First-principles data

Formula  Space group  Theory  Net magnetic moment [μB per atom]
TlAlSiS4  I222  HSE06 hybrid DFT  0.00
CsCaAl6Ge2  P4/mmm  DFT (PBE)  0.00
LaZn3P3  P63/mmc  r2SCAN+rVV10  0.00
Ra2ScAlO5  Imma  r2SCAN meta-GGA  0.00
Nb5AlSn3  Imm2  r2SCAN meta-GGA  0.00
Ti2Hg2C  P-3m1  r2SCAN meta-GGA  0.00
NaMgSbO4  P1  r2SCAN meta-GGA  0.00
RaPTe3  P21/c  r2SCAN+rVV10  0.00